First-principles data

Crystal  Case  Functional  Remark  Scissile F–F bond length in the transition-state geometry [Å]
F/Si0.5Ge0.5(100)-(2×1) at a coverage of one F on each dimer atom  etch step F2(g) → F (on a further Ge and a further Ge) + F (on the site's neighbour Ge), with the surface's Ge-Ge parted (the first reaction of F2 near the Si-Ge back bond of (*Ge)(*GeF)(*Si)SiF), near the site: one Ge that starts bonded to Si at 2.39, Ge at 2.44, Ge at 2.44 and Ge at 2.45 Å, 1.22 nm² cell  r2SCAN+rVV10  one random arrangement of the alloy  1.45